Calculated properties

Crystal & Symmetry & System & Functional & Remark & ΔHf [eV/atom] & measured \\
\hline
La4Zn4Al3In & No. 6 & - & LDA & doubtful: it includes the strain energy of another functional's geometry & -0.43 & - \\
TiWS2Se2 & No. 164 & - & r2SCAN+rVV10 & - & -0.98 & - \\
InSe & No. 194 & initialized in the wurtzite phase & rVV10 & - & -0.34 & InSe (rhombohedral, R3m): formation enthalpy -118 kJ/mol (298 K) \\
BaCaHgAs2 & No. 36 & - & rev-vdW-DF2 & doubtful: it includes the strain energy of another functional's geometry & -0.96 & - \\
IrCo2NiAl4 & R-3m & - & MACE-MPA-0 (machine-learned potential) & - & -0.69 & - \\
Ag2CdSiSSe3 & No. 8 & - & GAM & - & -0.34 & - \\
ordered Sn0.5Si0.5P & No. 122 & - & PET-OMAD-S (machine-learned potential) & - & 0.03 & - \\
Ta3Mn8Hg & P3m1 & - & PBEsol & - & -0.15 & - \\
Ag2Sc2Te3Se & No. 7 & - & HSE06 & - & -0.92 & - \\
SrAuGa & No. 62 & - & PBEsol & - & -0.67 & - \\
CdZn2SSe2 & Imm2 & - & MACE-MPA-0 (machine-learned potential) & - & -0.71 & - \\
Ni3Mo2Al & P4/mmm & - & r2SCAN & - & -0.19 & - \\
Hf2Zr2RuRh3 & No. 8 & - & HSE06 & doubtful: it includes the strain energy of another functional's geometry & -0.99 & - \\
CuOI & Pna21 & - & HSE06+D3(BJ) & - & -0.21 & - \\
TaAg2Cu & No. 123 & - & HSE06 & doubtful: it includes the strain energy of another functional's geometry & 0.27 & - \\
Ni4PdAl3 & No. 123 & - & PBEsol & - & -0.58 & - \\
PtAg15 & No. 187 & - & optPBE-vdW & - & 0.00 & - \\
LaBiIn2O6 & P-6m2 & - & LAK & doubtful: it includes the strain energy of another functional's geometry & -2.27 & - \\
Nb2Cr2CN2 & No. 44 & - & SevenNet-0 (machine-learned potential) & - & -0.51 & - \\
Fe6CoPt2Rh & P4mm & - & SevenNet-0 (machine-learned potential) & - & -0.13 & - \\
Sc4AsTeSeS & No. 74 & Imma configuration, 100% heteroatomic pairs & AM05 & doubtful: it includes the strain energy of another functional's geometry & -1.59 & - \\
Sn4S6SeTe & No. 156 & - & HSE06 & doubtful: it includes the strain energy of another functional's geometry & -0.32 & - \\
CoIn4 & No. 229 & - & LDA & - & -0.02 & - \\
WPt7 & No. 139 & - & r2SCAN & - & -0.15 & - \\
CuAlSSe & No. 1 & P1 configuration, 58% heteroatomic pairs & mBEEF & doubtful: it includes the strain energy of another functional's geometry & -0.81 & - \\
VMoMnGe & No. 216 & - & r2SCAN & not the ground state; doubtful & -0.11 & - \\
TaP & No. 189 & - & PET-MAD-S 1.6 (machine-learned potential) & - & -0.33 & - \\
Al5PtNi2 & I4/mmm & - & HSE06 & - & -0.65 & - \\
PbSi4C7 & No. 38 & - & mBEEF & doubtful: it includes the strain energy of another functional's geometry & 1.17 & - \\
PdAg6 & No. 166 & - & vdW-DF-C09 & doubtful: it includes the strain energy of another functional's geometry & -0.01 & - \\
Au2AlGaSe4 & No. 23 & - & rev-vdW-DF2 & - & -0.46 & - \\
Mg2AuZn3 & No. 166 & - & PET-OMat-S (machine-learned potential) & - & -0.28 & - \\